Computed values

r2SCAN run on Si vacancy close to the Si(001)/SiO2 interface in model no. 3, 2.0 Å deep on the Si side of interface 2, 4 Si bonds at the site (remark: one site in one model; one charge is only metastable; the defect moves or rebonds away from this site; includes a wider rearrangement of the stack; not converged with the cell's size; the same calculation in HSE06 missed its lab check) finished: trap energy E_T − E_V for the +1/0 transition, referenced to the Si valence band = -1.54 eV, trap energy E_T − E_V for the 0/-1 transition, referenced to the Si valence band = 1.14 eV, trap energy E_T − E_V for the 0/-2 transition, referenced to the Si valence band = 1.16 eV, trap energy E_T − E_V for the -1/-2 transition, referenced to the Si valence band = 1.19 eV
HISS run on single Si vacancy in the near-interface region of HfO2 on (001)-oriented Si, 0.3 Å into the Si from interface 1, the upper (001) face of Si against HfO2, at a site bonded to 2 O + 2 Si (remark: one site in one model; one charge is only metastable; includes a wider rearrangement of the stack; not converged with the cell's size; the same calculation in HSE06 missed its lab check) finished: trap energy E_T − E_V for the 0/-1 transition, referenced to the Si valence band = 1.67 eV, trap energy E_T − E_V for the 0/-2 transition, referenced to the Si valence band = 1.43 eV, trap energy E_T − E_V for the -2/-3 transition, referenced to the Si valence band = 1.76 eV